| compound | system | functional | smallest bond length between N of the adsorbate and Sc of the surface [angstrom] | longest Sc-N bond length in the adsorbate [angstrom] | longest C-N bond length in the adsorbate [angstrom] | longest C-C bond length in the adsorbate [angstrom] | longest Sc-C bond length in the adsorbate [angstrom] |
|---|---|---|---|---|---|---|---|
| Sc(CH3NC(CH3)NCH2)(Me-amd)2 adsorbed on Al/Sc-terminated Al3Sc(111) | Me-amd: N,N'-dimethylacetamidinate | rev-vdW-DF2 | 2.29 | 2.49 | 1.47 | 1.51 | 2.67 |